Simulation summary

* α-GaN, fluorine at an interstitial site complexed with an iron atom occupying a gallium lattice site, charge -1, spin 5/2, about Cs symmetry, nucleus: Ga with 4 N at 1.91 to 1.95 Å, 3.2 Å from the atom with the most spin, mean of 2 alike: DD-PBE0 on HSE06 geometries (remark: the isotropic part lacks core polarization) Fermi contact term for ⁶⁹Ga 4.36 MHz, ⁶⁹Ga anisotropic hyperfine parameter b (A∥ = a + 2b) 0.81 MHz
* β-Ga<sub>2</sub>O<sub>3</sub>, fluorine atom occupying an oxygen lattice site complexed with a beryllium atom occupying a gallium lattice site, charge +1, spin 1/2, on the Ga site with 4 O at a mean 1.84 Å and the O site with 3 Ga at a mean 1.91 Å, about C1 symmetry, nucleus: Ga with 4 O at 1.81 to 1.93 Å, 1.93 Å from the atom with the most spin: hybrid DFT (HSE06) (remark: the isotropic part lacks core polarization) Fermi contact term for ⁶⁹Ga -67.8 MHz, ⁶⁹Ga anisotropic hyperfine parameter b (A∥ = a + 2b) -1.24 MHz
* zincblende GaP (F-43m), hafnium atom occupying a gallium lattice site, charge 0, spin 1/2, about D2 symmetry, nucleus: Ga with 4 P at 2.35 to 2.36 Å, 3.9 Å from the atom with the most spin, mean of 4 alike, the lower in isotropic coupling's size of 2 such: r²SCAN on HSE06 geometries (remark: the isotropic part lacks core polarization; in a test radical the isotropic part was over 25% off the all-electron value) Fermi contact term for ⁶⁹Ga 53.3 MHz, ⁶⁹Ga anisotropic hyperfine parameter b (A∥ = a + 2b) 0.94 MHz